DFT results

When gaseous TaCl4(NiPr2)⁻ (doublet, anion of: tetrachloro(diisopropylamido)tantalum) is calculated with ωB97X-D3(BJ), the maximum Cl-Ta-N angle is 124 deg.